We ran r2SCAN+rVV10 on tetragonal TlBH<sub>4</sub> in P4/nmm and found that its Raman efficiency of the most intense line between 1500 and 3000 cm⁻¹ is 1283.3 10⁻⁹ per cm and steradian.